Simulation summary

N12 gives B1 Fe6 Ge2 [No. 189] a D(E) averaged from about 0.4 eV below to about 0.4 eV above EF of 0.785 states/eV per atom, a near-EF spin polarization of -50.00 % and a highest spin magnetic moment among all atomic sites of 2.187 μ_B.
rev-vdW-DF2 gives Zr substituting for Hf (Zr_Hf) in Hf1 Mo1 Si6 Ti1 [No. 3] (substitution level 1/4) a D(E) averaged from about 0.4 eV below to about 0.4 eV above EF of 0.291 states/eV per atom.
r²SCAN+D3(BJ) predicts that Zr substituting for Hf in Hf2Mo3Si [P63/mmc] (8.33% Zr) has a D(E) averaged from about 0.4 eV below to about 0.4 eV above EF of 0.666 states/eV per atom.
r2SCAN meta-GGA predicts that Cd substituting for Au (Cd_Au) in Au2 In3 Pt1 Sc3 [No. 157] (substitution level 1/6) has a D(E) averaged from about 0.4 eV below to about 0.4 eV above EF of 0.417 states/eV per atom.
DFT (PBEsol) gives T2-Ta5B2Si [No. 140] a D(E) averaged from about 0.4 eV below to about 0.4 eV above EF of 0.342 states/eV per atom.
GAM gives a neutral Pt vacancy defect (Vac_Pt) (4-fold site) in Ca2 Ga4 Pt3 Rh1 [No. 115] (cell size N_atoms = 30) a D(E) averaged from about 0.4 eV below to about 0.4 eV above EF of 0.433 states/eV per atom.
OFR2 predicts that HfMo3Se2Te6 [P3m1] has a D(E) averaged from about 0.4 eV below to about 0.4 eV above EF of 0.250 states/eV per atom.
optPBE-vdW predicts that Ca substituting for Cu (Ca_Cu) in L12 PtCu3 (substitution level 1/24) has a D(E) averaged from about 0.4 eV below to about 0.4 eV above EF of 0.366 states/eV per atom.